* Co3NiSi8 (P4/mmm), Fe substituting for Co (site 1 of 2), 1 in 12: r2SCAN+rVV10 near-Fermi-level density of states (DOS, window half-width ≈ 0.4 eV) 0.291 states/eV per atom
* tetragonal ordered Ba0.5Ca0.5NiSi (P4mm, No. 99), point defect Cu_Ni, site fraction 1/8: rev-vdW-DF2 near-Fermi-level density of states (DOS, window half-width ≈ 0.4 eV) 0.684 states/eV per atom
* hexagonal BaAg2Sn3 (P6/mmm, No. 191): vdW-DF3-opt1 near-Fermi-level density of states (DOS, window half-width ≈ 0.4 eV) 0.405 states/eV per atom
* trigonal ordered Hf0.5Zr0.25Ti0.25Se2 (P3m1, No. 156), point defect V_Se⁰ (site 8 of 8), 36 atoms per supercell: rVV10 near-Fermi-level density of states (DOS, window half-width ≈ 0.4 eV) 0.397 states/eV per atom
* rhombohedral Au3In3Sn (R-3, No. 148): DFT (r2SCAN) near-Fermi-level density of states (DOS, window half-width ≈ 0.4 eV) 0.378 states/eV per atom
* hexagonal Sc3Co2Al4 (P-6, No. 174): DFT (r2SCAN) near-Fermi-level density of states (DOS, window half-width ≈ 0.4 eV) 0.480 states/eV per atom, spin polarisation near the Fermi level -5.47 %, highest spin magnetic moment among all atomic sites 0.718 μ_B
* ScFe2SnO6 (R3): DFT-PBEsol near-Fermi-level density of states (DOS, window half-width ≈ 0.4 eV) 0.676 states/eV per atom, spin polarisation near the Fermi level 1.70 %, highest spin magnetic moment among all atomic sites 3.460 μ_B
* orthorhombic NbAu2 (Cmcm, No. 63), point defect Li_Au, site fraction 1/24: hybrid DFT (HSE06) near-Fermi-level density of states (DOS, window half-width ≈ 0.4 eV) 0.376 states/eV per atom
* α-Ti (P63/mmc), Cd substituting for Ti, 1 in 36: BEEF-vdW near-Fermi-level density of states (DOS, window half-width ≈ 0.4 eV) 1.325 states/eV per atom
* rhombohedral W2MoSi5C8 (R3m, No. 160): rSCAN near-Fermi-level density of states (DOS, window half-width ≈ 0.4 eV) 0.312 states/eV per atom
* monoclinic Sb2AsS2 (C2/m, No. 12): r2SCAN+D3(BJ) near-Fermi-level density of states (DOS, window half-width ≈ 0.4 eV) 0.015 states/eV per atom
* tetragonal ZrIr2In (P4/mmm, No. 123), point defect Ir_In⁰, 32 atoms per supercell: HISS near-Fermi-level density of states (DOS, window half-width ≈ 0.4 eV) 0.242 states/eV per atom
* cubic YIn7 (Fm-3m, No. 225): r2SCAN+D3(BJ) near-Fermi-level density of states (DOS, window half-width ≈ 0.4 eV) 0.460 states/eV per atom
* tetragonal ordered CuIn1.5Ga0.5 (P-4m2, No. 115), point defect V_In⁰ (site 2 of 3), 24 atoms per supercell: r2SCAN+D3(BJ)-ATM near-Fermi-level density of states (DOS, window half-width ≈ 0.4 eV) 0.354 states/eV per atom
* hexagonal Hf4C3S (P63/mmc, No. 194), point defect C_S⁰, 48 atoms per supercell: DFT-PBEsol near-Fermi-level density of states (DOS, window half-width ≈ 0.4 eV) 0.191 states/eV per atom
* marcasite-type CoSe2: optPBE-vdW near-Fermi-level density of states (DOS, window half-width ≈ 0.4 eV) 0.741 states/eV per atom